| Formula | Space group | Theory | Result | observed |
|---|---|---|---|---|
| pyrite-type germanium dioxide | - | HSE06 | theoretical lowest direct bandgap 3.06 eV | GeO2 (rutile, P42/mnm): band gap = 4.68 eV |
| Sr2TiGeO6 | Fm-3m | PBE0 | static dielectric constant ε0 38 | - |